First-principles data

pristine Ru(0001), reaction TiBr4 → TiBr4* (between the inhibitors) at a full inhibitor layer of (dimethylamino)trimethylsilane (bound by SiMe3(NMe2) → SiC5H14N* + ½ H2; 1.9 per nm²), 1.57 nm² cell, gas at 10 Pa | transition-state theory on optB88-vdW//r2SCAN+rVV10 (remark: not checked against measurements; from a constrained structure, not a true saddle; other bonds change too; the inhibitors move aside, over an unknown barrier; the top may be a constrained point on the way into the layer; with estimated vibrations) | decadic logarithm of the reverse reaction rate constant, k in s⁻¹, at 400 °C: 2.2